{"compound": "HfTaC2(110) surface", "space_group": "P4/mmm", "system": "6.8 Å thick layer", "method": "BLYP", "remark": "doubtful: it includes the strain energy of another functional's geometry", "surface energy γ [J m-2]": 1.2}
{"compound": "KNaSe(110) surface", "space_group": "F-43m", "system": "12.9 Å thick layer", "method": "DFT-PBE", "remark": "doubtful: it includes the strain energy of another functional's geometry", "surface energy γ [J m-2]": 0.2}
{"compound": "In2GaAs3(11-20) surface", "space_group": "P3m1", "system": "4.3 Å thick layer", "method": "DFT-PBE", "surface energy γ [J m-2]": 0.4}
{"compound": "Cr2TiS4(001) surface", "space_group": "C2/m", "system": "10.6 Å thick layer", "method": "MACE-MPA-0 (machine-learned potential)", "surface energy γ [J m-2]": 0.3}
{"compound": "Ti2NBr(11-20) surface", "space_group": "P-6m2", "system": "6.2 Å thick layer", "method": "DFT-PBE", "surface energy γ [J m-2]": 0.5}
{"compound": "HfGeO4(100) surface", "space_group": "Cmmm", "system": "6.6 Å thick layer", "method": "PW91", "remark": "doubtful: it includes the strain energy of another functional's geometry", "surface energy γ [J m-2]": 0.6}
{"compound": "Ni2AlBi(100) surface", "space_group": "Pmn2_1", "system": "7.9 Å thick layer", "method": "DFT (LDA)", "surface energy γ [J m-2]": 1.4}
{"compound": "VSiC2", "space_group": "R3m", "system": "(11-20) surface, 9.3 Å film", "method": "DFT-PBEsol", "surface energy γ [J m-2]": 2.3}
{"compound": "SnGeSeTe(010) surface", "space_group": "Cm", "system": "8.4 Å thick layer", "method": "PET-OMat-S (machine-learned potential)", "surface energy γ [J m-2]": 0.2}
{"compound": "hexagonal close-packed Al(10-10) surface", "system": "9.8 Å thick layer", "method": "DFT-r2SCAN", "remark": "doubtful: it includes the strain energy of another functional's geometry", "surface energy γ [J m-2]": 0.9, "lab value": "Al (Fm-3m): mean surface energy = 1.14 J/m² (in ultra high vacuum or helium)"}
{"compound": "Ni2Cu2Al3(001) surface", "space_group": "C2/m", "system": "11.7 Å thick layer", "method": "EAM (force field)", "surface energy γ [J m-2]": 1.7}
{"compound": "zinc-blende AlAs", "space_group": "F-43m", "system": "(110) surface, 6.0 Å film", "method": "CHGNet 0.3.0 (machine-learned potential)", "surface energy γ [J m-2]": 0.5}